DFT results

Formula; Space group; System; Theory; Mean distance from C to 3 Mo neighbours (for the defect's C) [Å]
2H-MoS2; P63/mmc; C on S's site next to a vacancy of S, 2H polytype, at the measured lattice, charge -1, Cs but nearly C3v symmetry; RPBE; 1.969